{"compound": "zirconium tetrabromide", "space_group": "P2/c, #13", "system": "+3% (001) biaxial strain, out-of-plane dimension fixed", "method": "optB86b-vdW", "remark": "doubtful", "electron effective mass [m₀]": 2.90}
{"compound": "Cd5Hg2SeTe6", "space_group": "Imm2, #44", "method": "r2SCAN", "electron effective mass [m₀]": 0.05}